DFT results

BaOsSbO6 (space group P312) by hybrid DFT (HSE06) -> computed VBM–CBM gap 1.72 eV
cubic Ca₂Pd₆B (space group Fm-3m) by DFT (PBEsol) -> computed VBM–CBM gap 0.00 eV
orthorhombic RbTaCl₆ (space group Cmme), pressure: 2.5 GPa by r2SCAN+D3(BJ) -> computed VBM–CBM gap 1.55 eV
rhombohedral In₄Al₂P₃Sb₂As (space group R3) by hybrid DFT (HSE06) -> computed VBM–CBM gap 0.52 eV
HfPt3S4Se4 (space group P3m1), at 1 GPa by DFT-LDA (remark: doubtful: the gap is so narrow that the bands may be crossed or inverted) -> computed VBM–CBM gap 0.03 eV
15R-SiC (space group R3m), +0.8% uniaxial strain along [1-100] by DFT (PBEsol) -> computed VBM–CBM gap 1.78 eV [measured: unstrained SiC (15R, R3m): band gap = 3.0 eV (indirect)]
LaAu2Si2 (space group P4/nmm) by BEEF-vdW -> computed VBM–CBM gap 0.00 eV
orthorhombic PbH₃BrClF (space group Pnma) by DD-RSH-CAM -> computed VBM–CBM gap 6.01 eV
orthorhombic Pd₅Ag₂Cu₂Sn₃ (space group Imm2), +2.4% [001] uniaxial strain, lateral dimensions fixed by hybrid DFT (HSE06) -> computed VBM–CBM gap 0.00 eV
LaTaO4 (space group Pbca) by r2SCAN+SOC -> computed VBM–CBM gap 3.22 eV
trigonal Pb₂Mg₂SSe₃ (space group P3m1) by DFT-LDA -> computed VBM–CBM gap 1.03 eV
trigonal In₃NAs₂ (space group P3m1), pressure: 1 GPa by hybrid DFT (HSE06) -> computed VBM–CBM gap 0.00 eV
monoclinic HfZr₂S₂Te₃Se (space group Cm), ordered Cm structure with 38% unlike-atom pairs by HISS (remark: doubtful) -> computed VBM–CBM gap 0.43 eV
monoclinic CH₃F (space group P2₁/c), pressure: 2 GPa by rVV10 (remark: doubtful: the cells may differ in a second way, such as a distortion that only some of them made, so their differences needn't come from the stated change) -> computed VBM–CBM gap 6.69 eV
trigonal Y₂Pt₄InGa (space group P-3m1) by OFR2 -> computed VBM–CBM gap 0.00 eV
tetragonal MgFe₂Pd₉ (space group I4/mmm) by DFT (PBEsol) -> computed VBM–CBM gap 0.00 eV
tetragonal CoCu₆Al (space group P4/mmm) by PBEsol+DMFT -> computed VBM–CBM gap 0.00 eV
monoclinic Mg₃Zn₄Te₇ (space group Cm) by M05-2X -> computed VBM–CBM gap 4.80 eV
VRh3 (space group Pm-3m), -1.6% biaxial strain in the (001) plane by DFT (PBEsol) -> computed VBM–CBM gap 0.00 eV
monoclinic Ag₂HfS₂Se (space group C2/m), uniaxial strain ∥ [010]: +2% by MS2 -> computed VBM–CBM gap 1.29 eV
Be2Cd3SSe4 (space group I-4m2), +3% biaxial strain in the (001) plane by OFR2 -> computed VBM–CBM gap 1.25 eV
tetragonal BaYMn₄P₄ (space group P4/mmm) by hybrid DFT (HSE06) -> computed VBM–CBM gap 0.00 eV
In4CuO7 (space group C2/m), at 16 GPa by hybrid DFT (HSE06) -> computed VBM–CBM gap 0.00 eV
Lu3PBi2 (space group P-3m1) by DFT-LDA -> computed VBM–CBM gap 0.00 eV
hexagonal Sc₃As₂S (space group P6₃/mmc) by SCAN+rVV10 -> computed VBM–CBM gap 0.00 eV
monoclinic Zr₄N₅ (space group C2/m) by hybrid DFT (HSE06) -> computed VBM–CBM gap 0.00 eV
monoclinic YAlN₂ (space group C2/m) by HSE06@PBE -> computed VBM–CBM gap 2.25 eV
hexagonal Hf₃Ni₃Ge₂Si (space group P-62m), +3.6% equibiaxial strain in (10-10) by DFT-LDA -> computed VBM–CBM gap 0.00 eV
monoclinic Cu₂CdGeSeS₃ (space group Cm), ordered Cm structure with 67% unlike-atom pairs by DFT (r2SCAN) -> computed VBM–CBM gap 0.62 eV
AuIn2Bi (space group R3m), on the lattice of AgIn2Bi by r2SCAN+D4 -> computed VBM–CBM gap 0.00 eV
tetragonal AgAlSiTe₄ (space group I-4) by DFT (PBEsol) -> computed VBM–CBM gap 0.86 eV
Ti2Fe2RhPdAl2 (space group P-4m2) by hybrid DFT (HSE06) -> computed VBM–CBM gap 0.00 eV